Calculated properties

| Formula | Space group | Functional | Average frequency of the IR-active modes [1/cm] |
|---|---|---|---|
| Bi2NiMnO6 | C2/c | derived from displacements and Berry phases for the dielectric response (r²SCAN+U) | 94 |
| MgFeCr4O8 | F-43m | derived from displacements and Berry phases for the dielectric response (r²SCAN+U) | 263 |